{"formula": "AcLaTl2Te3Se", "sg": "C2/m", "case": "+1% biaxial strain in the (001) plane", "xc": "PBE0", "computed minimum direct energy gap [eV]": 2.740}
{"formula": "tetragonal Cl3CuLi2", "sg": "I4/mmm", "xc": "LDA", "computed minimum direct energy gap [eV]": 2.112}
{"formula": "hexagonal CsPZn", "sg": "P-6m2", "xc": "HSE06", "computed minimum direct energy gap [eV]": 1.510, "direction-averaged hole mass m_h (harmonic mean) [m_0]": 0.266}
{"formula": "tetragonal BInP2", "sg": "P-4m2", "xc": "PBEsol", "remark": "doubtful: the gap is so narrow that the bands may be crossed or inverted", "computed minimum direct energy gap [eV]": 0.368}